1. ordered PbZr0.5Ti0.5O3 (R3m), As in an interstitial position (As_i): r2SCAN (remark: the guest may have taken a host atom's site) distance from the As atom to its nearest neighbour, Ti (charge -3) 2.43 Å
2. rhombohedral BaTiO3 (R3m), As substitutional on O (AsO): r2SCAN distance from the As atom to its nearest neighbour, Ti (charge -1) 2.26 Å, displacement of the As atom from the lattice site (charge -1) 0.06 Å
3. cubic SrTiO3 (Pm-3m), As substitutional on O (AsO): r2SCAN distance from the As atom to its nearest neighbour, Ti (charge -1) 2.25 Å, displacement of the As atom from the lattice site (charge -1) 0.24 Å